Formula; Symmetry; Method; Remark; Result
tetragonal CdMgLi₂P₂; P4̄m2; DFT (LDA); doubtful: it includes the strain energy of another functional's geometry; energy of formation -0.64 eV/atom
CuBi2CrO6; C2/m; PET-OMat-S (machine-learned potential); doubtful: it relaxed to a cell whose proportions differ from the given one's by over 8%; volume 12.9 Å³/atom